First-principles data

Q: What does harmonic transition-state theory on RPBE//rev-vdW-DF2 give for the SiHCl3* → SiCl3* + H* step on CsCl-type RuSi(110) with Ru/Si termination and a CO precoverage of 6.2 nm⁻² (simulation cell of 0.97 nm² in the surface plane) (remark: DFT didn't follow the whole path; may be too fast, as any rise to the separated fragments isn't counted)?
A: The log10 of the reactive sticking coefficient at 300 °C, neglecting site blocking by the layer is -15.8.